Calculated properties

formula & space group & method & wavelength of the dip in reflectivity [nm] & R$_{min}$ at the reflectivity dip [%] \\
\hline
Ge$_4$Mg$_3$Ni$_4$ & No. 71 & DFT-r2SCAN & 390 & 44 \\
Cu$_4$Ge$_3$MgSr$_2$ & No. 115 & DFT-r2SCAN & 410 & 38 \\
Y2Pd4AlSn & P-3m1 & DFT-r2SCAN & 510 & 29 \\
Ca2LaSbN & P4/mmm & DFT-r2SCAN & 710 & 12 \\
ordered Zr$_{0.25}$Ti$_{0.75}$Sb & No. 146 & DFT-r2SCAN & 500 & 44 \\
CLa$_4$O$_3$ & No. 13 & DFT-r2SCAN & 420 & 11 \\
Ca2Ni4Ge3P & P4mm & DFT-r2SCAN & 600 & 34 \\
GeLa$_2$Pt$_4$Sn$_3$ & No. 115 & DFT-r2SCAN & 430 & 35 \\
Ga$_3$GeSr$_2$ & No. 69 & DFT-r2SCAN & 420 & 41 \\
Cs$_2$RbSb$_2$Sn & No. 72 & r2SCAN+rVV10 & 610 & 27 \\
In$_2$Sr$_2$Zn & No. 38 & DFT-r2SCAN & 460 & 47 \\
KS$_2$U & No. 166 & r2SCAN+rVV10 & 570 & 8 \\